DFT results

Formula, Case, Method, Remark, ΔE‡ relative to the adsorbed reactants [eV], Barrier height measured from the separated reactants [eV], Reverse activation energy relative to the adsorbed products [eV], Effective barrier with desorption included (largest climb from any state to a later one along the reaction path) [eV]
"SiO2(101) (α-cristobalite, 4.9 single silanols/nm²)", "reaction O-Sn(iPr)(NMe2)2* + NH3 → O-Sn(iPr)(NH2)(NMe2)* + HNMe2 (co-reactant's ligand exchange; following O-H* + Sn(iPr)(NMe2)3 → O-Sn(iPr)(NMe2)2* + HNMe2; the grafted Sn is bonded to one O of the surface), 1.63 nm² cell", HSE06-D3(BJ)//r²SCAN+rVV10, r2SCAN+rVV10 missed its lab check on barriers; a higher saddle may lie on the way; a lower path may exist; the saddle covers only part of the step, 0.61, -0.06, 0.27, 0.83